Simulation summary

We ran GGA-PBEsol on Zr-site Sc in As₄HfPd₄TiZr (#6) (1/4 substitution) and found that its ΔE_sub is -0.24 eV.
When In3GaAl2Te6 (Cm) is calculated with r²SCAN+D3(BJ), the enthalpy of formation is -0.43 eV per atom.
When the Ta-W-Mo compound Ta₃WMo₈ (#71) is calculated with EAM (force field), the volume is 16.2 Å^3/atom.
We ran revTPSS on the (001) surface of NaO4I (C2/c) (5.9 Å film) (remark: doubtful: it includes the strain energy of another functional's geometry) and found that its surface energy per unit area is 0.13 J/m^2.
We ran r²SCAN+SOC on the (112̄0) facet of Au-Ga compound AuGa (#194) (slab thickness = 9.6 Å) (remark: doubtful: it includes the strain energy of another functional's geometry) and found that its surface energy per unit area is 0.92 J/m^2.
When Sc-site Ca (site 2 of 2) in Sc₂InAlN₄ (scandium indium aluminum nitride) (#99) (1/8 substitution) is calculated with r2SCAN meta-GGA (remark: doubtful), the total spin magnetic moment of the cell is 0.376 μB and the highest spin moment of any atom is 0.038 μB.
When the Zr-Ni-Zn compound Zr₄NiZn₃ (#123) is calculated with GGA-PBEsol, the frequency of the lowest Γ-point optical mode (negative values denote imaginary frequencies) is 60.54 cm-1.
When a (101) surface slab of Sr-Ru-Ga compound SrRuGa (approximately 8 Å thick, indexed in the ordered unit cell, with Al on the outermost Ga sites) is calculated with MS-PBEl, the workfunction is 3.58 eV.
When the Pt-Pd-Ni compound Pt₂PdNi₄ (#160) is calculated with EAM (force field), the frequency of the lowest Γ-point optical mode (negative values denote imaginary frequencies) is 41.29 cm-1.
We ran r2SCAN meta-GGA on a neutral vacancy on the Sr sublattice (site 2 of 2) in Sr₃VN₃ (strontium vanadium nitride) (#63) (relative to the pure elements, supercell of 28 atoms) and found that its energy of formation is 3.43 eV.
When the (100) facet of Cs-Mg-Bi compound CsMgBi (#129) (slab thickness = 10.0 Å) is calculated with TM (remark: doubtful: it includes the strain energy of another functional's geometry), the surface energy per unit area is 0.40 J/m^2.
When the Sc-Pd-Cu compound Sc₂PdCu (#123) is calculated with r²SCAN+SOC, the enthalpy of formation is -0.61 eV per atom.
We ran optPBE-vdW on the Au-Cu-In compound AuCu₃In (#74) (remark: doubtful: it includes the strain energy of another functional's geometry) and found that its enthalpy of formation is 0.00 eV per atom.
When Cd₄MgS₃Te₂ (#119) is calculated with PET-OMat-S+D3(BJ) (machine-learned potential) (remark: without LO-TO splitting), the highest phonon wavenumber at q = 0 (without LO–TO splitting) is 308 cm-1.
We ran PBEsol+D3(BJ) on Sr2GaSiN (P21/m) (remark: doubtful: it includes the strain energy of another functional's geometry) and found that its enthalpy of formation is -0.67 eV per atom.
When the (110) facet of TaWMoSi₆ (tantalum tungsten molybdenum silicide) (#107) (slab thickness = 6.8 Å) is calculated with GGA-PBEsol, the computed bandgap energy is 0.00 eV.
When the (101̄0) facet of Mg-Y-Al compound MgYAl (#194) (slab thickness = 4.4 Å) is calculated with SOGGA, the computed bandgap energy is 0.00 eV.
We ran r2SCAN meta-GGA on a neutral vacancy on the Ta sublattice in Ta-Pd-Ga compound TaPd₉Ga₂ (#123) (48-atom supercell) (remark: doubtful) and found that its D(E) averaged from about 0.4 eV below to about 0.4 eV above EF is 0.569 states/eV per atom.
We ran r2SCAN meta-GGA on Cs₄Pd₂SeTe₃ (#6) (remark: doubtful: the cell and its end members may not have kept one structure) and found that its mixing energy relative to Cs₂PdTe₂ and Cs₂PdSe₂ in the Pbam structure is 6.106 meV per atom.
When In-site Zn (next to 4 As) in As₃In₅S₃ (#6) (1/15 substitution) is calculated with r2SCAN meta-GGA (remark: doubtful), the total spin magnetic moment of the cell is 0.433 μB and the highest spin moment of any atom is 0.071 μB.
When the (110) facet of ordered In₀.₆Ga₀.₄Te (#139) (slab thickness = 9.1 Å) is calculated with v2-sregTM (remark: doubtful), the D(E) averaged from about 0.2 eV below to about 0.2 eV above EF is 0.420 states/eV per atom.
We ran TASK on NaCrSe2 (P-3m1) and found that its highest spin moment of any atom is 3.490 μB. As measured, NaCrSe2 (R-3m) has an ordered moment of 2.36 μB (for Cr, powder neutron diffraction).
We ran MACE-MPA-0 (machine-learned potential) on Fe5Ge3 (Im-3m) and found that its enthalpy of formation is 0.00 eV per atom.
When Si-site B (site 1 of 2) in keatite (O₂Si) (1/12 substitution) is calculated with HSE06 hybrid DFT (remark: doubtful: it includes the strain energy of another functional's geometry), the ΔE_sub is 4.83 eV.